{"formula": "TaP", "sg": "I41md", "case": "holes", "xc": "HSE06+SOC", "600 K Seebeck coefficient when doped to 1e+18 carriers per cubic centimeter [μV K⁻¹]": -10, "600 K Seebeck coefficient when doped to 1e+19 carriers per cubic centimeter [μV K⁻¹]": -5, "600 K Seebeck coefficient when doped to 1e+20 carriers per cubic centimeter [μV K⁻¹]": 38, "600 K Seebeck coefficient when doped to 1e+21 carriers per cubic centimeter [μV K⁻¹]": 44}
{"formula": "jadeite (NaAlSi2O6)", "sg": "C2/c", "case": "electrons", "xc": "HSE06+SOC", "600 K Seebeck coefficient when doped to 1e+18 carriers per cubic centimeter [μV K⁻¹]": -476, "600 K Seebeck coefficient when doped to 1e+19 carriers per cubic centimeter [μV K⁻¹]": -281, "600 K Seebeck coefficient when doped to 1e+20 carriers per cubic centimeter [μV K⁻¹]": -111}